According to r2SCAN+rVV10, the band of the symmetric In-O stretch of OH bonded to In (mixed with the bend of OH bonded to In and Si; one mode per cell) at the reacting site before the step In-O-H* + HfCl4 → In-O-HfCl3* + HCl (earlier: InMe3 binds at O-H and loses Me as CH4, then H2O replaces the grafted group's Me with OH, releasing CH4 (twice)) on SiO2(101) (α-cristobalite, 4.9 single silanols/nm²) (1.6 nm² cell) (remark: not checked against measurements; less sure, as it couples to atoms that were held) has a per-cell infrared absorption intensity for light polarized normal to the surface of 0.5 km/mol.